| Compound | Space group | System | Method | Remark | Result |
|---|---|---|---|---|---|
| NaCl-type GaTe | - | +1.5% [001] uniaxial strain, lateral dimensions fixed | MACE-MPA-0 (machine-learned potential) | - | energy relative to the unstrained cell 1.484 meV/atom; uniaxial stress, positive in tension 1.172 GPa |
| SeTa₂ | P4/nmm | -2% biaxial strain parallel to (001) | BEEF-vdW | doubtful | energy relative to the unstrained cell 15.09 meV/atom |
| ScGe2SbTe5 | P3m1 | +1% biaxial strain in the (0001) plane | r2SCAN+rVV10 | - | energy relative to the unstrained cell 1.568 meV/atom; mean in-plane stress, positive in tension 0.886 GPa |
| La2Te2S | R-3m | -3% biaxial strain in the (0001) plane | MACE-MPA-0+D3(BJ) (machine-learned potential) | - | energy relative to the unstrained cell 8.176 meV/atom; mean in-plane stress, positive in tension -1.349 GPa |